First-principles data

We ran SCAN+rVV10 on Cu3YP2 (P-3m1) and found that its D(E) averaged from about 0.4 eV below to about 0.4 eV above E_F is 0.087 states/eV per atom.
When ordered Sr0.5Ca0.5MoO4 (P-1) (2 + 2 superlattice) is calculated with DFT-r2SCAN, the mean interatomic distance between calcium and its 8 nearest neighbouring atoms is 2.498 Å.
We ran DFT-r2SCAN on YMg2SiGe (Cmme) (2 + 2 superlattice) and found that its formation energy is -0.5 eV atom⁻¹.
When ordered Ta0.5Nb0.5Pd (Pmma) (1 + 1 superlattice) is calculated with PBEsol+SOC, the D(E) averaged from about 0.4 eV below to about 0.4 eV above E_F is 0.725 states/eV per atom.
We ran DFT-r2SCAN on ordered In0.5Ga0.25Al0.25Sb0.5As0.5 (Cm) (4 + 4 superlattice) and found that its V/N is 29 Å³ per atom.
We ran HISS on CuFe3Sb4Te4 (Pm) (remark: not the ground state) and found that its maximum local spin moment is 2.892 μ_B.
When Ni2Co2PtHf (Imm2) (1 + 1 superlattice) is calculated with DFT-r2SCAN, the net magnetic moment μ is 0.6 μB per atom.
We ran SCAN on Ba2RuNbO6 (Fm-3m) and found that its calculated band gap is 0.0 eV.
We ran DFT-HSE06 on AgCuP2N4 (I-4) (1 + 1 superlattice) and found that its V/N is 10 Å³ per atom.
We ran DFT-r2SCAN on CuInSeS (Pmm2) (3 + 3 superlattice) and found that its formation energy is -0.6 eV atom⁻¹.
When ordered Mg0.5Zn0.5S (P3m1) (3 + 3 superlattice) is calculated with CHGNet 0.3.0 (machine-learned potential), the Hill-averaged shear modulus G_H is 11.99 GPa, the Hill Young's modulus E_H is 33.64 GPa, the Poisson's ratio from the Hill-averaged bulk and shear moduli is 0.403, the longitudinal acoustic velocity (polycrystalline average) is 5.003 km s⁻¹, the S-wave velocity of the polycrystalline material is 2.015 km s⁻¹ and the θ_D^el is 243.9 K.
We ran DFT-PBEsol on ordered K0.5Rb0.5GdSeS (P2/m) (1 + 1 superlattice) and found that its mean interatomic distance between rubidium and its 6 nearest neighbouring atoms is 3.293 Å and its mean interatomic distance between potassium and its 6 nearest neighbouring atoms is 3.308 Å.